We ran DFT (r2SCAN) on the (110) surface of Ti2TaZn in P4/mmm (4.5 Å slab) and found that its mean distance to the nearest neighbour is 2.640 Å, its distance between the film's outermost nuclei is 2.285 Å and its shortest distance between two atoms is 2.619 Å.

When the (100) surface of LaPt2ZnSi in P4/nmm (6.3 Å film) is calculated with DFT (r2SCAN), the mean distance to the nearest neighbour is 2.583 Å, the distance between the film's outermost nuclei is 4.519 Å and the shortest distance between two atoms is 2.361 Å.